Within r2SCAN, NbSi6C7 [R3m] (+1% biaxial strain in the (0001) plane) is found to have a calculated E_g of 0.00 eV.